Calculated properties

r2SCAN+rVV10 gives TlAuPaTe3 in P21/m an electron DOS mass m_de of 5.9 m0, a conduction band effective density of states N_c at 300 K of 3.6e+20 cm⁻³, an energy separation to the next conduction band of the same spin of 0.00 eV, a hole mass of 31 m0, a m_h* (DOS) of 15 m0 and an effective valence band density of states (300 K) of 1.4e+21 cm⁻³.